Calculated properties

| Crystal | Space group | System | Functional | Remark | Result |
|---|---|---|---|---|---|
| amorphous Si2N2O with 1.7 NH2, 3.4 OH and 3.4 NH per nm², after adsorbing 3.4 HF per nm² | - | 1.18 nm² cell | r2SCAN+rVV10 | a rebuilt layer, which a real surface needn't reach; from a provisional projection; one patch of a glass that a learned potential made; the starting surface has a lower form | mean ICOHP in the starting surface of the nitrogen–silicon back bonds that remain intact, surface N subsequently bonded to 1 added H -8.17 eV; final-state average ICOHP of the unbroken back bonds to Si of surface N atoms having 1 added H neighbours -8.61 eV |
| Pca2₁ Hf0.5Zr0.5O2 with Mg on 6.25% and Ta on 12.5% of the cation sites | - | 0 GPa, one Hf13Zr13Ta4Mg2O64 quasirandom supercell, spatially uniform +P to −P switching, tetragonal pathway | LDA | the same calculation in r2SCAN+rVV10 missed its lab check; the tetragonal structure is distorted; real films switch at far lower fields | forward intrinsic coercive field (maximum-slope estimate from the switching path) 10.6 MV/cm; intrinsic Ec from the steepest slope of the path (backward) 14.0 MV/cm |
| low-cristobalite SiO2(101) (single-silanol coverage: 4.9 nm⁻²) | - | band of the Hf-O stretch of OH bonded to Hf (mixed with the antisymmetric Hf-O stretch of O bonded to two Hf; one mode per cell) at the reacting site after the step Hf-O-H* + HfCl4 → Hf-O-HfCl3* + HCl (earlier: HfCl4 binds at O-H and loses Cl as HCl, then H2O replaces the grafted group's Cl with OH, releasing HCl (three times)), lateral cell size 1.6 nm² | rev-vdW-DF2 | the product may have lower forms | mean bond distance of the stretching bonds 1.971 Å |
| Ta2AlC | P63/mmc | Ag on Al's site | r²SCAN | - | Ag site moment, m(Ag) 0 Bohr magnetons; relaxation volume 3.5 Å³; shortest silver-tantalum distance 2.88 Å; shortest silver-aluminum distance 3.01 Å |